Simulation summary

At the r2SCAN level, Y on Al's site next to a vacancy of N in wurtzite AlN (P63mc) (in its lowest form at each charge) (remark: not checked against measurements) shows a transition level above valence band (+1/0) of 3.15 eV, a pressure coefficient of the transition level's height above the valence band (+1/0) of 3 meV/GPa and a pressure coefficient of the transition level's depth below the conduction band (+1/0) of 39 meV/GPa.
According to HSE06, Mg on B's site next to a vacancy of N in BN (F-43m) (charge -1, spin 1/2, about Cs symmetry, nucleus: N with 4 B at 1.55 to 1.57 Å, 3.85 Å from the atom with the most spin, mean of 2 alike) has an isotropic ¹⁴N hyperfine coupling a of 2.95 MHz, an axial ¹⁴N hyperfine coupling b (A∥ = a + 2b) of 0.36 MHz, a quadrupole coupling eQVzz/h of ¹⁴N of -0.12 MHz, a field-gradient asymmetry η of 0.39, a net spin on the atom (in its Voronoi cell) of 0.006 electrons and a net s spin on the atom (in its PAW sphere) of 0.001 electrons.
According to RPBE//rev-vdW-DF2, the reaction Ir(MeCp)(cod)* → Ir(cod)* + (MeCp)* on Ir(111) precovered with 5.6 NH per nm² (1.61 nm² cell, cod: 1,5-cyclooctadiene) (remark: the layer has a lower arrangement that the search missed; the search may have missed a lower arrangement of the layer; DFT didn't follow the whole path) has an energy of the transition state relative to the gas-phase reactant of 3.04 eV.
According to r2SCAN-D4//ωB97X-D3(BJ), the gas-phase dissociative electron attachment e⁻ + TeCl(OtBu) → Te(OtBu) + Cl⁻ (remark: not checked against measurements) has a thermochemical threshold energy at 0 K of -0.81 eV.
At the ωB97M-V//ωB97X-D3(BJ) level, the gas-phase process W(CO)5(NH3)⁻ → W(CO)4(NH3)⁻ + CO (parent anion made up of loosely bound fragments) (remark: not checked against measurements) shows a dissociation energy at 0 K of 1.39 eV.
At the RPBE level, diffusion of the pair of substitutional Ti and a vacancy on Ni sites along the Σ7 (321)[-111] symmetric tilt grain boundary in CsCl-type NiAl (remark: not checked against measurements) shows a segregation energy from the same defect in bulk NiAl (negative if bound) of -1.00 eV.
According to HSE06, the Ga-Ge pair (Ga_Zr–Ge_Zr) in monoclinic zirconia (P21/c) (charge 0, spin 1/2, about C1 symmetry, nucleus: Zr with 7 O at 2.04 to 2.37 Å, 4.83 Å from the atom with the most spin) (remark: a lower, rearranged state exists; the isotropic part is numerically unsure by about 3 MHz; the isotropic part lacks core polarization) has an isotropic ⁹¹Zr hyperfine coupling a of -1.13 MHz.
According to HSE06, the Hf-vacancy pair (Hf_Ga–V_Ga) in β-gallium oxide (charge -1, spin 1/2, on the Ga site with 4 O at a mean 1.84 Å and the Ga site with 4 O at a mean 1.84 Å, about Cs symmetry, nucleus: O with 3 Ga at 1.86 to 2.04 Å, 2.73 Å from the atom with the most spin, mean of 2 alike) (remark: this charge is never the stable one) has a principal ¹⁷O hyperfine value (smallest in size) of 1.69 MHz, a principal ¹⁷O hyperfine value (middle in size) of 1.81 MHz, a principal ¹⁷O hyperfine value (largest in size) of -13.6 MHz and a core-polarization part of the isotropic ¹⁷O hyperfine coupling of 4.02 MHz.